DFT results

Task: estimate the r2SCAN meta-GGA result for Pt2Zn3In2 in P6_3/mmc, hexagonal.
Answer: formation energy -0.49 eV/atom